DFT results

orthorhombic CuNiVO4 (#74) | r2SCAN+U | formation enthalpy: -1.65 eV atom⁻¹
tetragonal SmOs2Si2 (#139) | r²SCAN | atomic volume: 17.1 A^3/atom
monoclinic ordered Sn0.7Ge0.3O2 (#13) | HSE06 | calculated band gap: 3.30 eV
GdCd7Zn8AsTe7Se8 (R3m), (11-20) surface | r²SCAN | specific surface energy: 0.37 J m-2
RbBa2AgHg2Se2S2F2 (Cm) | r2SCAN+rVV10 | formation enthalpy: -1.76 eV atom⁻¹
hexagonal Mn2AlB (#194) | r²SCAN | mass density: 5.05 g cm⁻³ | formation energy ΔEcp relative to the most competing phases: 203 meV per atom | cohesive energy: 4.25 eV atom⁻¹ | total density of states (TDOS) at EF: 0.37 per eV per atom
Ge7SiO16 (Pmmm) | HSE06 | calculated SOC-corrected band gap: 4.07 eV
KCu6O8 (P42/nmc) | r²SCAN | G: 10 GPa | modulus of elasticity in tension: 25 GPa
hexagonal BaLa3SbTe3 (#186) | r2SCAN+rVV10 | surface energy γ of the lowest-energy face in its most stable termination: 0.77 J m-2
monoclinic K3GdBr6 (#14), (110)-oriented surface | r²SCAN | specific surface energy: 0.18 J m-2
hexagonal Mn5Si3 (#193), (0001)-oriented surface | r²SCAN | non-dissociative NH3 adsorption energy with the r2SCAN functional: -1.22 eV
trigonal Sc3ZrNbSnB8Bi (#156) | r²SCAN | mass density: 6.27 g cm⁻³ | cohesive energy: 6.07 eV atom⁻¹ | total density of states (TDOS) at EF: 0.239 per eV per atom